First-principles data

| Crystal | Symmetry | Functional | Theoretical band gap [eV] |
|---|---|---|---|
| intermetallic BaNiCu2 | R-3m | DFT-HSE06 | 0.00 |
| tantalum nickel phosphide (TaNi2P2) | P-3m1 | DFT-HSE06 | 0.00 |